r²SCAN run on Ca3ZnGa3 (space group C2/m) finished: heat of formation = -0.50 eV per atom
r²SCAN run on BaRu2C2 (space group Fddd) finished: mean net atomic charge of Ba from Bader analysis = 1.22 e, mean net atomic charge of Ru from Bader analysis = 0.36 e, mean net atomic charge of C from Bader analysis = -0.97 e
r²SCAN run on RhZnIn (space group P6̄2m) finished: unsigned quadrupole coupling constant (QCC) of In = 111 MHz, position of the highest-frequency peak in the indium NQR spectrum = 18.1 MHz
r²SCAN run on LiGdSe2 (space group I41/amd) finished: electron band mass = 0.75 m_0